DFT results

1. C-for-Si substitution in the near-interface region of SiO₂ on polar-oriented 4H-SiC, distance from interface 2 1.4 Å, within 4H-SiC, (000-1) C-face in contact with SiO₂: HSE06 hybrid DFT (remark: one site in one model; shallow levels aren't counted; includes a wider rearrangement of the stack) q(EF = E_VBM), 4H-SiC 2 e, thermodynamically stable charge state with the Fermi level at the 4H-SiC CBM 0.00 e